DFT results

SCAN+rVV10 predicts that Hf6GaN [R-3] (remark: doubtful: it includes the strain energy of another functional's geometry) has a formation energy from the elements of -0.61 eV/atom.
DFT (r2SCAN) predicts that SrLi2Pt [Cmcm] has a D(E) averaged from about 0.2 eV below to about 0.2 eV above E_F of 0.278 states/eV per atom, a Hill shear modulus of 16.78 GPa, a Young's modulus (Voigt–Reuss–Hill average) of 43.17 GPa, a Poisson's ratio (Voigt–Reuss–Hill average) of 0.286, a longitudinal sound speed in the polycrystalline material of 3.210 km/s and a v_t (polycrystal) of 1.757 km/s.
hybrid DFT (HSE06) gives Sn2STe [P4/mmm] (remark: doubtful: it includes the strain energy of another functional's geometry) a formation energy from the elements of -0.21 eV/atom.
PET-OMAD-S (machine-learned potential) gives BaIr2BAs [I4mm] a V/N of 19.0 Å^3/atom.
DFT-PBEsol predicts that Sr4MgZn3Ge4 [Pmm2] has a V/N of 24.4 Å^3/atom.
TASK predicts that InS (indium monosulfide) [Pnnm] has a median photon energy hν for optical transitions of 5.574 eV.
HISS predicts that Co3Ga [Cmcm] (FM state) has a total magnetic moment per atom of 1.11 μ_B/atom.
DFT (r2SCAN) predicts that Ag3NbSe2Te2 [Fmm2] has a CBM effective mass of 0.64 m_0.
DFT (LDA) predicts that KLiCdSe2 [C2/m] has a m_h* (harmonic average over directions) of 0.524 m_0.
DFT-PBEsol predicts that Fe5SbAs3 [Imm2] (+2.25% shear strain between [001] and [100]) has a D(E) averaged from about 0.2 eV below to about 0.2 eV above E_F of 0.826 states/eV per atom, a spin polarisation in the vicinity of the Fermi level of -24.62 %, a largest atomic spin magnetic moment of 1.919 μB, a strain energy per atom of 1.586 meV/atom and a shear stress of 1.653 GPa.
PET-OMat-S (machine-learned potential) predicts that La2CoGa8 [P4/mmm] has a V/N of 20.2 Å^3/atom.
hybrid DFT (HSE06) predicts that ordered Sr0.5Ca0.5Te2 [P4/nbm] (uniaxial strain ∥ [110]: +1.6%, transverse dimensions constant) has a theoretical lowest direct band-gap energy E_dir of 1.733 eV, a strain energy per atom of 2.436 meV/atom and a uniaxial stress (+ tensile, − compressive) of 1.494 GPa.
r²SCAN-L predicts that HfRuGe [Pnma] (remark: doubtful: it includes the strain energy of another functional's geometry) has a relative energy vs. the P-62m polymorph of 48.66 meV/atom.
SCAN+rVV10 gives Au5AgSb [P4/mmm] (-4.5% (100) biaxial strain) a D(E) averaged from about 0.2 eV below to about 0.2 eV above E_F of 0.350 states/eV per atom, a strain energy per atom of 22.89 meV/atom and a mean in-plane stress σ_∥ (positive = tensile) of -4.926 GPa.
PET-OMat-S (machine-learned potential) predicts that AgNi2Sn4 [R-3m] has a wavenumber of the lowest-lying optical phonon at the Brillouin zone centre (negative if imaginary) of 60.09 1/cm.
PET-OMat-S (machine-learned potential) predicts that Ti4MoC2N3 [R3m] has a Hill shear modulus of 151.6 GPa, a Young's modulus (Voigt–Reuss–Hill average) of 381.9 GPa, an elastic stiffness c11 of 451.7 GPa, an elastic stiffness c12 of 152.8 GPa, an elastic stiffness c13 of 185.4 GPa and an elastic stiffness c33 of 436.2 GPa.
vdW-DF predicts that ordered ZnSe0.125Te0.875 [Pmm2] (under +3.6% shear between [100] and [001]) has a theoretical lowest direct band-gap energy E_dir of 1.146 eV.
DFT-PBEsol gives MnCo3Ni2 [Amm2] a volumetric mass density of 9.435 g/cm3, an average nearest-neighbor distance of 2.414 angstrom, an a of 3.930 angstrom, a lattice constant b of 2.446 angstrom, a c of 12.79 angstrom and an average distance from the Mn site to its 12 nearest neighbors of 2.430 angstrom.
HSE06+D3(BJ) gives 1T-Gd2CCl2 (remark: doubtful) a m_h* (harmonic average over directions) of 1.029 m_0.
DFT (r2SCAN) predicts that CaMnF6 [P312] (remark: doubtful) has a m_h* (harmonic average over directions) of 5.238 m_0.
DFT (r2SCAN) predicts that Cs2SnPbSe6 [P1] (under biaxial strain of +2% in the (001) plane, other dimensions fixed) (remark: doubtful) has a CBM effective mass of 0.67 m_0.
DFT (r2SCAN) predicts that Fe10CoPd [C2/m] (+1% uniaxial strain along [010]) has an a of 8.207 angstrom, a lattice constant b of 5.807 angstrom, a c of 6.427 angstrom, a volumetric mass density of 8.283 g/cm3, an average nearest-neighbor distance of 2.467 angstrom and a shortest bond length from Fe to its first coordination sphere of 2.441 angstrom.
HSE06+D3(BJ) predicts that C18H14O2S2 [P-1] (external pressure of 4 GPa) (remark: doubtful) has a m_h* (harmonic average over directions) of 1.247 m_0.
DFT (r2SCAN) gives Cu2AuAl [P4/mmm] a V/N of 13.7 Å^3/atom.
DFT (r2SCAN) predicts that PuO [R-3m] (+1.6% strain applied along the [1-100] axis) has a total magnetic moment per atom of 0.00 μ_B/atom.
WC predicts that WRu6 [Immm] has a D(E) averaged from about 0.2 eV below to about 0.2 eV above E_F of 0.999 states/eV per atom.
DFT (r2SCAN) predicts that TaNbNi2Si2 [Pmn21] (external pressure of 4 GPa) has an a of 3.650 angstrom, a lattice constant b of 6.161 angstrom, a c of 6.988 angstrom, a volumetric mass density of 9.456 g/cm3, an average nearest-neighbor distance of 2.383 angstrom and a shortest bond length from Si to its first coordination sphere of 2.266 angstrom.
DFT-PBEsol gives PtPd3Fe4 [I4/mmm] a total magnetic moment per atom of 1.61 μ_B/atom.
HSE06+D3(BJ) predicts that Ge3S4Te2 [P3m1] (+1% biaxial strain in the (0001) plane, other dimensions held) has a D(E) averaged from about 0.2 eV below to about 0.2 eV above E_F of 0.394 states/eV per atom.
DFT (r2SCAN) gives Ag2ZnSiSe2Te2 [C2] (keeping the Ag2CdSiSe2Te2 lattice) a theoretical lowest direct band-gap energy E_dir of 0.472 eV.
DFT (LDA) predicts that UOsGa5 [P4/mmm] (+3% (100) biaxial strain) has a total magnetic moment per atom of 0.00 μ_B/atom.
rev-vdW-DF2 gives NbWMo2Se8 [Imm2] a V/N of 20.8 Å^3/atom.